Calculations on 1T-ZrTe2 in P-3m1 with DFT-LDA yield a calculated band gap of 0.00 eV.
Calculations on NiPt4Fe3 in I4/mmm with HSE12 yield a calculated band gap of 0.00 eV.
With LMBJ, we obtain for Mg2Hg4S4TeSe in Cm a calculated band gap of 1.39 eV.
Calculations on RbScSeS in Pm (1 + 1 superlattice) with PBEsol0 yield a calculated band gap of 3.18 eV.
With hybrid DFT (HSE06), we obtain for Ga2B2P3Sb in P3m1 a calculated band gap of 0.00 eV.
Calculations on Ti2CaSrO6 in P4/mmm (2/2 SL) with DFT (r2SCAN) yield a calculated band gap of 2.28 eV.
Calculations on Cd2Zn2Mg2S4TeSe in Cm (2/2 SL) with hybrid DFT (HSE06) yield a calculated band gap of 1.47 eV.
With BLYP, we obtain for AgRu4MoNb2 in P4/mmm a calculated band gap of 0.00 eV.